First-principles data

With DFT (r2SCAN), we obtain for NaLi3Hg2 (P6/mmm) a solar absorptance αs (flat surface) of 24 %, a Q_LSP (−ε′/ε″) at 555 nm of 1.91, a reflectance at 555 nm of 73 %, a daylight transmittance at a film thickness of 10 nm of 55 %, an absolute reflectance anisotropy between polarizations at 555 nm of 22 points and a middle principal plasma frequency normalised by the highest of 0.80.
With r2SCAN+rVV10 with independent particles and HSE06's gap, at long wavelengths, we obtain for Ge2ICl3 (Cm) a zero-frequency birefringence at the independent-particle level of 0.515 and an index of refraction n(λ → ∞) at the independent-particle level of 2.15.
With r2SCAN+rVV10, we obtain for NaBiO2 (C2/c) a heat of formation of -1.52 eV/atom.
With r2SCAN+rVV10, we obtain for Eu2SnF6 (P-3m1) a crystallographic density Dx of 6.14 g/cm^3, a formation energy ΔEcp relative to the most competing phases of 186 meV per atom, a cohesive energy Ec of 5.04 eV/atom and a DOS at the Fermi level of 0.38 per eV per atom.
Calculations on SrBO2(ClO2) (Cm) with DFT (r2SCAN) yield a net magnetization of 0.00 μB/atom.
Calculations on lithium tetrahydrogallate (I4_1/a) with hybrid DFT (HSE06) yield a calculated Eg of 4.76 eV.
With DFT (r2SCAN), we obtain for Ba2PdZrO6 (Fm-3m) a heat of formation of -2.62 eV/atom.
With DD-r2SCANH with spin-orbit coupling, we obtain for Tl2MgCl4 (I4/mmm) a difference between the lowest direct and fundamental band gaps (E_dir − Eg) in DD-r2SCANH of 0.14 eV.
Calculations on Na3Be2(N3)N2 (P2_1) with DFT (r2SCAN) yield a calculated Eg of 1.76 eV.
With DFT-PBEsol, we obtain for SrGaSi (P-6m2) an ω_log of 4.5 meV, a London magnetic penetration depth of the defect-free crystal of 80 nm, a ξ0 (clean limit) of 31 nm, a relative width of the superconducting gap distribution on the Fermi surface of 27 % and a twice the first moment of the Eliashberg function α²F(ω) of 162 meV².
With r2SCAN+rVV10, we obtain for YbAg (Pm-3m) a net magnetization of 0.00 μB/atom.
Calculations on KNa2Cu3P2 (R-3m) (temperature: 300, carriers: electrons, doping: 19) with r2SCAN's bands with HSE06's correction to the gap (with spin-orbit coupling) yield a calculated band gap in the presence of spin-orbit coupling of 1.27 eV.
Calculations on YAsTe (I4/mmm) with r2SCAN+rVV10 yield a net magnetization of 0.00 μB/atom.
With r2SCAN+rVV10, we obtain for iridium monoboride (P-6m2) a heat of formation of -0.20 eV/atom.
Calculations on CsNi2P2 (I4/mmm) with DFT-PBEsol yield a ρel-ph (T = 300 K, lowest-resistivity direction) of 18.73 μΩ·cm, a ratio of the resistivity along the least conductive direction to that along the most conductive of 17.27 and a 300 K nanowire resistivity for a square cross section 8 nm on a side of 27.6 μΩ·cm.
With AMSET (r2SCAN's bands fitted to HSE06's, with spin-orbit coupling), we obtain for K6MgO4 (P6_3mc) an AMSET carrier mobility at a p-type doping level of 10¹⁹ cm⁻³ and T = 300 K of 2 cm2/V·s, an intrinsic hole–polar-phonon scattering rate at 300 K of 310.7 per ps and a ratio of POP to total scattering rate for holes in the pristine crystal at T = 300 K of 97 %.
Calculations on Ba5Ga5Sn (P-6m2) with DFT (r2SCAN) yield a net magnetization of 0.00 μB/atom.
With DFT (r2SCAN), we obtain for BaRh3Zn2 (P6/mmm) a crystallographic density Dx of 8.83 g/cm^3, a cohesive energy Ec of 3.90 eV/atom and a DOS at the Fermi level of 0.72 per eV per atom.
With DFT (r2SCAN), we obtain for Pb2Al2Te5 (P-3m1) (element: Te) an average Te 3d5/2 screening shift of 0.75 eV.
With r2SCAN+rVV10, we obtain for KPt2S3 (R-3m) a heat of formation of -0.78 eV/atom.
Calculations on ScIr3B (Pm-3m) with isotropic Eliashberg theory in PBEsol yield a superconducting transition temperature from isotropic Eliashberg theory of 0.0 K.
Calculations on Ti3N3IF2 (Pmmm) with r2SCAN, for the best-conducting or the mean polarisation yield a lowest plasmon energy (best-conducting or mean polarization) of 12.52 eV.
With G0W0@r2SCAN (with r2SCAN's spin-orbit coupling added), we obtain for Rb2MgSiS4 (C2) a calculated lowest direct energy gap at the G0W0 level including spin–orbit interaction of 5.39 eV and a calculated minimum direct gap minus fundamental gap from G0W0 with spin-orbit coupling of 0.00 eV.
Calculations on TaWC2 (P6_3/mmc) with DFT (r2SCAN) yield a crystallographic density Dx of 15.11 g/cm^3, a cohesive energy Ec of 8.03 eV/atom and a DOS at the Fermi level of 0.445 per eV per atom.